First-principles data

crystal & space group & theory & mean phonon Γ/ω at 300 K (r2SCAN BTE) [%] \\
\hline
monoclinic Ag$_3$MgF$_6$ & P2$_1$/c & Boltzmann equation in r²SCAN & 12.60 \\